Zr(NMe2)4 adsorbed on amorphous SiO2 with 4.1 OH per nm², molecular adsorption, coverage 0.69 nm⁻² by RPBE-D3//r2SCAN+rVV10 (remark: the same calculation in r2SCAN+rVV10 missed its lab check; one small patch, and a learned potential made the glass; the surface is metastable, as it has a lower form; at best metastable, as a reacted form is lower in r2SCAN+rVV10) => adsorption energy (negative if bound) -0.69 eV